First-principles data

Q: What does r²SCAN-D4//ωB97X-D3(BJ) give for the gas-phase reaction Ga(CH3)2I + HI → Ga(CH3)I2 + CH4?
A: The reaction enthalpy at 298 K is -139.9 kJ/mol.

Q: What does PW6B95-D3(BJ)//ωB97X-D3(BJ) give for the gas-phase protolysis Ni(CH2CHCH2)Cp + CH3SH → Ni(CH2CHCH2)(CH3S) + CpH (remark: the same calculation in ωB97M-V missed its lab check on transition metals' reaction enthalpies)?
A: The reaction enthalpy at 298 K is 80.1 kJ/mol.

Task: estimate the CCSD(T)//ωB97X-D3(BJ) result for the gas-phase protolysis Ga(C2H5)F2 + HF → GaF3 + C2H6.
Answer: reaction enthalpy at 298 K -56.7 kJ/mol

Q: What does ωB97M-V//ωB97X-D3(BJ) give for the gas-phase reaction Hf(CH3O)(MeCp)2(CH3) + Si(NH2)4 → Hf(CH3O)(MeCp)(CH3)(NH2) + Si(NH2)3(cyclo[C(CH3)CHCHCHCH]) (second reactant: a molecular model of an amino group; surface modeled: silicon nitride) (remark: not checked against measurements)?
A: The reaction enthalpy at 298 K is 138.1 kJ/mol, the Gibbs energy of reaction at 100 °C and 1 bar is 115.9 kJ/mol, the Gibbs energy of reaction at 200 °C and 1 bar is 110.5 kJ/mol, the Gibbs energy of reaction at 300 °C and 1 bar is 105.1 kJ/mol and the Gibbs energy of reaction at 400 °C and 1 bar is 99.8 kJ/mol.

Task: estimate the ωB97M-V//ωB97X-D3(BJ) result for the gas-phase reaction MoCl4 + HBr → MoBrCl3 + HCl (remark: this method missed its lab check on transition metals' reaction enthalpies).
Answer: reaction enthalpy at 298 K -5.9 kJ/mol, Gibbs energy of reaction at 100 °C and 1 bar -8.9 kJ/mol, Gibbs energy of reaction at 200 °C and 1 bar -9.6 kJ/mol, Gibbs energy of reaction at 300 °C and 1 bar -10.2 kJ/mol and Gibbs energy of reaction at 400 °C and 1 bar -10.8 kJ/mol

Task: estimate the PBE0-D3(BJ)//ωB97X-D3(BJ) result for the gas-phase ligand exchange Rh(acac)(cod) + AlI3 → Rh(cod)I + Al(acac)I2 (acac: acetylacetonate, cod: 1,5-cyclooctadiene) (remark: not checked against measurements).
Answer: reaction enthalpy at 298 K -114.5 kJ/mol

Q: What does PBE0-D3(BJ)//ωB97X-D3(BJ) give for the gas-phase reaction GeH4 + (CH3)3CNH2 → GeH3NHC(CH3)3 + H2?
A: The reaction enthalpy at 298 K is 17.0 kJ/mol.

Q: What does r²SCAN-D4//ωB97X-D3(BJ) give for Co(CH2CHCH2)(CO)2 + SiH2Cl2 → Co(CH2CHCH2)(SiH2Cl)Cl(CO)2 (gas phase, oxidative addition) (remark: the same calculation in ωB97M-V missed its lab check on transition metals' reaction enthalpies; a species has a lower, rearranged form; the path may end in a higher isomer of the product)?
A: The reaction enthalpy at 298 K is -0.1 kJ/mol.

Q: What does ωB97M-V//ωB97X-D3(BJ) give for the gas-phase oxidative addition Rh(CH2CHCH2)(CO) + HBr → RhH(CH2CHCH2)Br(CO) (remark: this method missed its lab check on transition metals' reaction enthalpies)?
A: The reaction enthalpy at 298 K is -127.4 kJ/mol, the Gibbs energy of reaction at 100 °C and 1 bar is -73.2 kJ/mol, the Gibbs energy of reaction at 200 °C and 1 bar is -58.4 kJ/mol, the Gibbs energy of reaction at 300 °C and 1 bar is -43.7 kJ/mol and the Gibbs energy of reaction at 400 °C and 1 bar is -29.0 kJ/mol.

Q: What does PBE0-D3(BJ)//ωB97X-D3(BJ) give for the gas-phase protolysis WF5I + HI → WF4I2 + HF (remark: the same calculation in ωB97M-V missed its lab check on transition metals' reaction enthalpies)?
A: The reaction enthalpy at 298 K is 28.1 kJ/mol.

Task: estimate the r²SCAN-D4//ωB97X-D3(BJ) result for the gas-phase insertion RuCl2(CO)3 + SiCl2 → Ru(SiCl3)Cl(CO)3 (remark: the same calculation in ωB97M-V missed its lab check on transition metals' reaction enthalpies).
Answer: reaction enthalpy at 298 K -285.6 kJ/mol

Task: estimate the r²SCAN-D4//ωB97X-D3(BJ) result for the gas-phase protolysis Cu(iPr-amd) + (CH3)2NNH2 → Cu(CH3N(CH3)NH) + HiPr-amd (HiPr-amd: N,N'-diisopropylacetamidine, iPr-amd: N,N'-diisopropylacetamidinate) (remark: the same calculation in ωB97M-V missed its lab check on transition metals' reaction enthalpies).
Answer: reaction enthalpy at 298 K 20.6 kJ/mol

Q: What does CCSD(T)//ωB97X-D3(BJ) give for the gas-phase silylation reaction ReCl5 + SiH2Cl2 → Re(SiHCl2)Cl4 + HCl (remark: not checked against measurements; strong spin-orbit coupling is left out; an atom bridges the metal and another atom in the product)?
A: The reaction enthalpy at 298 K is 33.5 kJ/mol.

Q: What does PW6B95-D3(BJ)//ωB97X-D3(BJ) give for the gas-phase reaction Ti(CH3O)3I + CH3OH → Ti(CH3O)4 + HI (remark: the same calculation in ωB97M-V missed its lab check on transition metals' reaction enthalpies)?
A: The reaction enthalpy at 298 K is 27.9 kJ/mol.

Task: estimate the PBE0-D3(BJ)//ωB97X-D3(BJ) result for the gas-phase oxidative addition Rh(C2H4)Cp + SiHCl3 → RhH(SiCl3)(C2H4)Cp (remark: the same calculation in ωB97M-V missed its lab check on transition metals' reaction enthalpies).
Answer: reaction enthalpy at 298 K -214.3 kJ/mol

Q: What does PW6B95-D3(BJ)//ωB97X-D3(BJ) give for the gas-phase insertion WH2Cp2 + GeH2 → WH(GeH3)Cp2 (remark: the same calculation in ωB97M-V missed its lab check on transition metals' reaction enthalpies)?
A: The reaction enthalpy at 298 K is -203.3 kJ/mol.

Q: What does PW6B95-D3(BJ)//ωB97X-D3(BJ) give for WH3(O)F + BH3 → WH4(O) + BH2F (gas-phase ligand exchange) (remark: not checked against measurements)?
A: The reaction enthalpy at 298 K is 44.6 kJ/mol.

Task: estimate the CCSD(T)//ωB97X-D3(BJ) result for AlH(CH3)Cl + BH3 → AlH2Cl + BH2CH3 (gas-phase ligand exchange) (remark: not checked against measurements).
Answer: reaction enthalpy at 298 K -4.3 kJ/mol

Q: What does CCSD(T)//ωB97X-D3(BJ) give for the gas-phase reaction VOCl3 + HI → VOCl2I + HCl (remark: the same calculation in ωB97M-V missed its lab check on transition metals' reaction enthalpies)?
A: The reaction enthalpy at 298 K is -3.6 kJ/mol.

Q: What does r²SCAN-D4//ωB97X-D3(BJ) give for the gas-phase ligand exchange Zr(N(CH3)2)4 + AlCl3 → Zr(N(CH3)2)3Cl + Al(N(CH3)2)Cl2 (remark: not checked against measurements)?
A: The reaction enthalpy at 298 K is -70.2 kJ/mol.

Q: What does PW6B95-D3(BJ)//ωB97X-D3(BJ) give for the gas-phase reaction RhF6 + CH3OH → Rh(CH3O)F5 + HF (remark: the same calculation in ωB97M-V missed its lab check on transition metals' reaction enthalpies; spin-contaminated; a ground state's spin is unsure)?
A: The reaction enthalpy at 298 K is -125.0 kJ/mol.

Task: estimate the ωB97M-V//ωB97X-D3(BJ) result for the gas-phase reaction Si(CH3)2(NH2)2 + NH3 → Si(CH3)(NH2)3 + CH4.
Answer: reaction enthalpy at 298 K -69.6 kJ/mol, Gibbs energy of reaction at 100 °C and 1 bar -64.5 kJ/mol, Gibbs energy of reaction at 200 °C and 1 bar -63.0 kJ/mol, Gibbs energy of reaction at 300 °C and 1 bar -61.6 kJ/mol and Gibbs energy of reaction at 400 °C and 1 bar -60.1 kJ/mol

Q: What does CCSD(T)//ωB97X-D3(BJ) give for the gas-phase protolysis SiHCl3 + CH3SH → SiHCl2SCH3 + HCl?
A: The reaction enthalpy at 298 K is 27.9 kJ/mol.

Q: What does CCSD(T)//ωB97X-D3(BJ) give for the gas-phase reaction AlH(CH3)2 + HBr → Al(CH3)2Br + H2?
A: The reaction enthalpy at 298 K is -160.3 kJ/mol.